{"compound": "CH₃CH(CH₃)N* → CH₃C(CH₃)N* + H* on Ni/Si-terminated NiSi(111)", "method": "optB88-vdW//rev-vdW-DF2", "remark": "not checked against measurements", "ΔE_rxn (species adsorbed separately) [eV]": -0.07}
{"compound": "P on Se's site in free-standing monolayer 1T-ZrSe2", "method": "rev-vdW-DF2", "remark": "a shallow level, mostly set by the cell's size; depends on the cell's size; one charge is never the lowest in HSE06 (negative U); such values missed their lab check", "acceptor ionization energy (0/-) [eV]": 0.16, "E_CBM - E(0/-) [eV]": 0.30, "defect level ε(0/-1) with respect to the vacuum level [eV]": -5.60}
{"compound": "the gas-phase reaction Rh(MeCp)(cod) → Rh(cod) + MeCp", "system": "cod: 1,5-cyclooctadiene", "method": "PBE0-D3(BJ)", "shortest Rh-C bond length to the leaving ligand in the reactant [Å]": 2.196, "largest Rh-C separation between the centre and the leaving ligand in the reactant [Å]": 2.271, "total bond order to the leaving ligand (Wiberg-Mayer analysis)": 1.06, "atoms-in-molecules (AIM) charge on the leaving ligand in the reactant [e]": -0.25, "electronic dissociation energy to unrelaxed fragments [kJ/mol]": 417}
{"compound": "Σ35 (513)[11-2] symmetric tilt grain boundary in rock-salt TaC", "method": "RPBE", "remark": "not checked against measurements", "γGB [J m-2]": 2.138}
{"compound": "AuAl₂", "space_group": "Fm3̄m, cubic", "method": "PBEsol", "remark": "not checked against measurements", "Schottky defect formation energy per formula unit, non-interacting defects [eV]": 5.18, "formation energy of a well-separated antisite pair [eV]": 2.67, "formation energy of an Au Frenkel pair (isolated vacancy and interstitial) [eV]": 3.20, "formation energy of an Al Frenkel pair (isolated vacancy and interstitial) [eV]": 2.93}
{"compound": "bare Ru(0001)", "system": "reaction Hf(NMe2)4 → Hf(NMe2)4* (between the inhibitors; Hf(NMe2)4 = tetrakis(dimethylamido)hafnium) at a full inhibitor layer of 1,2,4-triazole (bound by triazole → C2H3N3*; 3.8 per nm²), less one molecule per cell,, 1.57 nm² cell, gas at 10 Pa", "method": "transition-state theory on r2SCAN+rVV10", "remark": "not checked against measurements; from a constrained structure, not a true saddle; the inhibitors move aside, over an unknown barrier; the product can fall back, so it assumes a further step that takes 1 s; the top may be a constrained point on the way into the layer; with estimated vibrations", "log10 of the net turnover frequency in s⁻¹ at 150 °C, neglecting competing reactions": 4.1, "log10 of the net turnover frequency in s⁻¹ at 250 °C, neglecting competing reactions": 1.0, "log10 of the net turnover frequency in s⁻¹ at 350 °C, neglecting competing reactions": -2.3}
{"compound": "O vacancy in amorphous In–Ga–Zn–O with a cation ratio In:Ga:Zn of 1:1:4", "system": "156-atom supercell, sample 2", "method": "r2SCAN", "remark": "a learned potential made the glass; not checked against measurements; the RPA puts such levels lower in energy; corrected for the glass's own relaxation", "(+2/0) charge transition level below the conduction band minimum, between the most stable site of each charge state [eV]": -0.53}
{"compound": "baddeleyite (ZrO₂)", "system": "La_Zr–Hᵢ pair, charge -2, C1 symmetry, local vibrational mode: the highest of 3", "method": "r2SCAN", "ω_harm [cm-1]": 1307, "harmonic wavenumber for a supercell of 72 lattice sites with single-k-point sampling [cm-1]": 1259, "ω_harm (defect H → D) [cm-1]": 942}
{"compound": "SiCl₃N(CH₃)₂(ads) → N(CH₃)₂(ads) + SiCl₃(ads) on IrSi(011) with Si termination, axes b < a < c", "method": "optB88-vdW//rev-vdW-DF2", "remark": "not checked against measurements", "ΔE_rxn (species adsorbed separately) [eV]": -0.95}
{"compound": "free-standing rs-MgO(100) (bulk space group Fm-3m, thickness of 8 cation layers)", "system": "2×2 slab, coverage of 4 HF per 35 Å² on each face", "method": "r2SCAN+rVV10", "remark": "not checked against measurements; it may have no barrier to the lower form; sensitive to the arrangement of H; only metastable", "mean bond length of F bound to 1 cation (at the face with the higher vacuum level) [Å]": 1.85, "mean Bader charge of F bound to 1 cation (at the face with the higher vacuum level) [e]": -0.84, "mean d(M–F_5c) on the higher-E_vac face [Å]": 2.17, "Bader charge averaged over F atoms bound to 5 cations on the face of higher vacuum level [e]": -0.91, "mean d(M–O_5c) on the higher-E_vac face [Å]": 2.01, "Bader charge averaged over O atoms bound to 5 cations on the face of higher vacuum level [e]": -1.63}
{"compound": "free-standing (0001)-cut membrane of corundum-structured Al₂O₃ (R3̄c) comprising 7 cationic layers", "system": "hkl in the 4.8 × 4.8 × 13.0 Å cell setting, 2×2 surface supercell, pristine surfaces", "method": "r2SCAN on r2SCAN+rVV10 geometries", "remark": "not checked against measurements", "E_surf (mean of both faces) [J m-2]": 1.92, "energy relative to the bulk α (corundum, R-3c) phase [meV per cation]": 334.1, "absolute vacuum-level difference between the two surfaces [eV]": 0.01}
{"compound": "gas-phase dissociative electron attachment e⁻ + AlMe2Br → AlMeBr⁻ + CH3", "method": "PBE0-D3(BJ)//ωB97X-D3(BJ)", "remark": "not checked against measurements", "thermochemical onset at 0 K [eV]": 1.84}
{"compound": "N(CH₃)₂* on Si-terminated Mo₅Si₃(110)", "method": "optB88-vdW//rev-vdW-DF2", "remark": "the same calculation in rev-vdW-DF2 missed its lab check", "formation energy w.r.t. CH₄(g) + NH₃(g) + H₂(g) [eV]": 0.48}
{"compound": "the gas-phase reaction SiH2Me2 → SiMe2 + H2", "method": "ωB97M(2)//PBE0-D3(BJ)", "ΔH_rxn at 298 K [kJ/mol]": 235.1}
{"compound": "amorphous SiO₂ with 4.1 OH/nm²", "system": "(1-ethyl-1,4-cyclohexadiene)(ethylbenzene)ruthenium adsorbed, 1.45 nm² of surface per supercell", "method": "optB88-vdW//r2SCAN+rVV10", "remark": "not checked against measurements; one patch of a glass that a learned potential made; the reference surface relaxed to a lower form; the slab has a lower form", "adsorption energy for molecular (undissociated) adsorption, negative if favourable [eV]": -1.55}
{"compound": "3C-SiC", "space_group": "F4̄3m, cubic", "system": "Pb_C, charge state q = 0", "method": "r2SCAN + T-matrix", "remark": "not checked against measurements", "resonance frequency for phonon scattering [THz]": 3.0}
{"compound": "low-density amorphous InGaZnO₄ (4.75 g/cm³)", "system": "O atom (bonded to 1 In and 2 Ga; 3.74 Å from the defect) at interstitial H (charge -1; as a hydroxyl; nearest metals Ga at 2.3 Å, In at 2.6 Å, Zn at 3.0 Å, Ga at 3.1 Å and In at 3.1 Å)", "method": "LAK on r2SCAN geometries", "remark": "such values missed their lab check; a learned potential made the glass; metals trap two of the electrons, and in HSE06 such forms are almost never as stable as charge +1", "¹⁷O QCC (C_Q) [MHz]": 4.99}
{"compound": "PH(g) + e⁻ → P⁻(g) + H(g)", "method": "r2SCAN-D4//ωB97X-D3(BJ)", "remark": "not checked against measurements", "thermochemical onset at 0 K [eV]": 2.34}
{"compound": "homogeneous gas reaction SiBr₄ + SiH₂ → SiH₂BrSiBr₃ (bond insertion)", "method": "transition-state theory with Eckart tunneling on PW6B95-D3(BJ)//ωB97X-D3(BJ)", "remark": "the same calculation in ωB97M-V missed its lab check on rates; overstated, as the saddle lies below the reactants; may be far slower at low pressure", "log10(k∞/cm³ molecule⁻¹ s⁻¹) at 100 °C": -10.0, "log10(k∞/cm³ molecule⁻¹ s⁻¹) at 200 °C": -10.6, "log10(k∞/cm³ molecule⁻¹ s⁻¹) at 300 °C": -11.1, "log10(k∞/cm³ molecule⁻¹ s⁻¹) at 400 °C": -11.4}
{"compound": "Ta₂C", "space_group": "P3̄m1, trigonal", "system": "Ni_C", "method": "optB86b-vdW on r2SCAN geometries", "remark": "not checked against measurements", "Ni impurity formation energy, referenced to bulk Ni and diamond [eV]": 5.21}
{"compound": "(O₂)_i in a-InGaO (In:Ga = 2:1)", "system": "at a site beside a void where it rests at charge 0 as a triplet O2 molecule, with O bonded to In at 2.60 Å, and O bonded to In at 2.54 Å", "method": "HISS", "remark": "a learned potential made the glass; not checked against measurements, and a related check on crystals missed; one site in one model; includes a lasting rearrangement of the glass", "E_CBM - E(0/2-) [eV]": 1.33, "E_CBM - E(0/-) [eV]": 1.33, "E_CBM - E(-/2-) [eV]": 1.33}
{"compound": "amorphous In-Zn oxide (In:Zn = 1:2)", "system": "Zn atom (neighbours O at 1.89, 1.95 and 1.99 Å; nearest metal Zn at 2.58 Å; 1.8 Å from the defect) with the most spin in its sphere at an O vacancy (charge +1; the missing O was bonded to 3 In and 2 Zn; nearest metals Zn at 1.8 Å, In at 2.2 Å, In at 2.4 Å, Zn at 2.5 Å and In at 2.7 Å)", "method": "HSE06 on r2SCAN geometries", "remark": "not checked against measurements; a learned potential made the glass; it may ionize in a larger cell; the isotropic part lacks core polarization; this form is never the stable one in HSE06", "⁶⁷Zn isotropic hyperfine parameter A_iso [MHz]": 213, "smallest-magnitude principal value of the ⁶⁷Zn hyperfine tensor [MHz]": 204, "⁶⁷Zn HFC tensor principal value of intermediate magnitude [MHz]": 204, "⁶⁷Zn hyperfine coupling Azz (largest-magnitude principal value) [MHz]": 230}
{"compound": "gaseous RhCl", "system": "name: rhodium monochloride", "method": "PBE0-D3(BJ)//ωB97X-D3(BJ)", "remark": "the singlet is spin-contaminated, so the true gap is probably about twice this", "singlet–triplet electronic energy gap (ES − ET) [eV]": 0.29}
{"compound": "clean Mo(110)", "system": "surface Mo atom (bonded to 10 Mo, and to Cl of the adsorbate; level with the adsorbate-free surface's top heavy atom; one of 4 alike) beside reacted BCl3 (split into BCl (on Mo) and 2 × Cl (on Mo)), surface coverage 0.89 nm⁻²", "method": "r2SCAN on r2SCAN+rVV10 geometries", "remark": "other products may be lower", "Bader effective charge of molybdenum in the ground state [e]": 0.13, "atoms-in-molecules (AIM) charge on Mo with the core vacancy present and its charge counted [e]": -0.30, "peak-to-peak variation of the initial-state molybdenum 3d5/2 shift among like atoms [eV]": 0.09}